Computed values

With r2SCAN, we obtain for dissolved Os in Zr (P6_3/mmc) (remark: this method missed its lab check on differences between solutes) an equilibrium activation energy of diffusion by vacancies, from its most stable site of 3.12 eV.
Calculations on dissolved Zn in Re (P6_3/mmc) with optB86b-vdW on r²SCAN geometries (remark: the same calculation in r2SCAN missed its lab check on differences between solutes) yield an equilibrium activation energy of diffusion by vacancies, from its most stable site of 4.91 eV.
Calculations on dissolved Y in Ru (P6_3/mmc) with optB86b-vdW on r²SCAN geometries (remark: the same calculation in r2SCAN missed its lab check on differences between solutes) yield an equilibrium activation energy of diffusion by vacancies, from its most stable site of 4.34 eV.
With RPBE on r²SCAN geometries, we obtain for dissolved Cd in Rh (Fm-3m) (remark: the same calculation in r2SCAN missed its lab check on differences between solutes) an equilibrium activation energy of diffusion by vacancies, from its most stable site of 3.19 eV.
With r2SCAN, we obtain for dissolved Ir in Ag (Fm-3m) (remark: this method missed its lab check on differences between solutes) an equilibrium activation energy of diffusion by vacancies, from its most stable site of 2.29 eV.
With RPBE on r²SCAN geometries, we obtain for dissolved Ca in W (Im-3m) (remark: the same calculation in r2SCAN missed its lab check on differences between solutes) an equilibrium activation energy of diffusion by vacancies, from its most stable site of 4.52 eV.
With RPBE on r²SCAN geometries, we obtain for dissolved Ir in Hf (P63/mmc) (remark: the same calculation in r2SCAN missed its lab check on differences between solutes) an equilibrium activation energy of diffusion by vacancies, from its most stable site of 2.93 eV.